RbTlO2 (space group R-3m); HSE06@PBE; calculated smallest direct gap: 2.195 eV
NiAl3 (space group R-3m); r²SCAN; volume: 14.1 Å³ per atom
Na₂PbCuBr₆ (space group Fm3̄m); PET-OMat-S (machine-learned potential); volume: 32.9 Å³ per atom
TiMoN₂ (space group P6̄), biaxial ε∥ = -0.8%, (0001) plane; PET-OMat-S (machine-learned potential); volume: 10.5 Å³ per atom